Calculated properties

amorphous SiO$_2$ surface with an OH density of 4.1 nm⁻², WF6 adsorbed on a full inhibitor layer of bis(dimethylamino)dimethylsilane (bound by SiMe2(NMe2)2 + H* → SiC4H12N* + C2H7N; 2.1 per nm²), less one molecule per cell,, surface cell area 1.45 nm²
functional: r²SCAN+rVV10
remark: one patch of a glass that a learned potential made; the reference layer relaxed to a lower form; the slab has a lower form
shortest distance from the molecule's F to the surface's H: 2.44 Å
height of the precursor's W above the undisturbed layer's top heavy atom: -1.2 Å
net Bader charge of the adsorbed molecule: -0.03 e